| formula | symmetry | theory | ρλ product along the least favorable axis [×10⁻¹⁶ Ω m²] |
|---|---|---|---|
| palladium zinc arsenide Pd12Zn3As | P4/mmm | r2SCAN meta-GGA | 20.1 |
| Zr-Pt-Cu compound ZrPt2Cu | P4/mmm | r2SCAN meta-GGA | 31.0 |
| calcium nickel iridium phosphide Ca2Ni3IrP4 | P-4m2 | r2SCAN meta-GGA | 28.0 |
| ordered Ba0.25Ca0.75Pd2 | P3m1 | r2SCAN meta-GGA | 55.5 |